r²SCAN gives La3Cu4Si4 in Immm a B0 of 77 GPa.